Calculated properties

| formula | system | theory | remark | result |
|---|---|---|---|---|
| bare Co(0001) substrate | ordered monolayer of the phosphonic acid C4H11O3P (R-PO(OH)2 → RPO3H* + ½ H2, R = butyl), 4.76 molecules per nm², 1 per cell | optB88-vdW on rev-vdW-DF2 geometries | this kind of calculation missed its lab check; such changes were mostly too negative; noisy by about 0.05 eV | change in work function on coating -1.69 eV |
| bare Cu2O(111) | ordered monolayer of the thiol C12H23F3S (R-SH → RS* + H*, R = 12,12,12-trifluorododecyl, H* on a surface anion), 3.23 molecules per nm², 1 per cell | BEEF-vdW on rev-vdW-DF2 geometries | this kind of calculation missed its lab check; such changes were mostly too negative; a non-stoichiometric surface may be more stable; includes a rearrangement of the surface | change in work function on coating (the step in the vacuum level, with no band bending) -0.41 eV |
| bare Ru(0001) substrate | ordered monolayer of the thiol C12H10S (R-SH → RS* + ½ H2, R = biphenyl-4-yl), 4.54 molecules per nm², 2 per cell | rev-vdW-DF2 | this kind of calculation missed its lab check; such changes were mostly too negative | change in work function on coating -2.11 eV |
| bare Cu(100) substrate | ordered monolayer of the carboxylic acid C13H26O2 (R-COOH → RCOO* + ½ H2, R = dodecyl), 4.51 molecules per nm², 2 per cell | optB88-vdW on rev-vdW-DF2 geometries | this kind of calculation missed its lab check; such changes were mostly too negative; noisy by about 0.05 eV | change in work function on coating -0.68 eV |